DFT results

compound	functional	remark	Allen-Feldman thermal conductivity at 100 K [W/(m·K)]	Allen-Feldman thermal conductivity at 150 K [W/(m·K)]	Allen-Feldman thermal conductivity at 200 K [W/(m·K)]	Allen-Feldman thermal conductivity at 250 K [W/(m·K)]	Allen-Feldman thermal conductivity at 400 K [W/(m·K)]	Allen-Feldman thermal conductivity at 500 K [W/(m·K)]
silicon-carbon-hydrogen glass (56 at.% Si, 10 at.% C and 34 at.% H, mass density 2.097 g cm⁻³)	r²SCAN+rVV10	a learned potential made the glass; the alloy has partly unmixed; this method failed its lab check; its conductivities tend to be low	0.356	0.458	0.516	0.552	0.599	0.612